DFT results

Al3MoSc2 (#166), hafnium atom occupying a scandium lattice site, 1 in every 16 substituted
functional: GAM
remark: doubtful: it includes the strain energy of another functional's geometry
substitutional energy: -0.4 eV

WIrO5 (#38), fluorine atom occupying an oxygen lattice site (next to 2 Ir and 1 W), 1 in every 20 substituted
functional: DFT (r2SCAN)
electronic DOS in a window of about ±0.4 eV centered on the Fermi energy: 0.289 states/eV per atom

ZnMgSe2 (010) (#33), 8.2-Å-thick slab
functional: GAM
E_vac − E_VBM: 6.0 eV

PtPd3Se8 (C2/m)
functional: rVV10
electronic DOS in a window of about ±0.4 eV centered on the Fermi energy: 0.403 states/eV per atom

In4Ga3AlSe8 (P-42m), neutral Al-on-In antisite, 32-atom cell, from the pure elements
functional: DFT (PBEsol)
ΔEf: 0.4 eV

Nb4TiC4 (#87)
functional: vdW-DF3-opt1
electronic DOS in a window of about ±0.4 eV centered on the Fermi energy: 0.435 states/eV per atom

In3AgPdIrY3 (#143)
functional: DFT (r2SCAN)
a-axis length: 7.760 Å
lattice parameter c: 3.804 Å

RhPdBaGe2 (#119)
functional: r2SCAN+SOC
electronic DOS in a window of about ±0.4 eV centered on the Fermi energy: 0.579 states/eV per atom